First-principles data

Crystal & System & Functional & Remark & Standard ΔG at 25 °C [kJ mol⁻¹] \\
\hline
the aqueous conversion of [Zn(C2H2N3)(H2O)5]⁺ (octahedral, singlet, ligand bound by 1 ring N) to [Zn(C2H2N3)(H2O)4]⁺ (trigonal bipyramidal, singlet, ligand bound by 1 ring N) & balanced by liquid water; ligand, in any protonation state: 1,2,4-triazole & r2SCAN-D4/SMD//B3LYP-D4 with no outer waters & not checked against measurements & 0.0 \\
aqueous conversion of [Au(C2O4)(H2O)2]⁺ (square planar, singlet, ligand bound by 2 carboxyl O) to [Au(C2HO4)(OH)(H2O)2]⁺ (square planar, singlet, ligand bound by 1 carboxyl O, protonated at carboxyl O) & balanced by liquid water; ligand, in any protonation state: oxalate & ωB97M-V/SMD//B3LYP-D4 with 12 explicit outer waters and a learned potential's vibrations & not checked against measurements; unsure by about 10 kJ/mol & 12.0 \\